PBEsol gives the (010) surface of sinoite (Si2N2O) (11.0 Å thick film) an ionisation energy of 6.62 eV.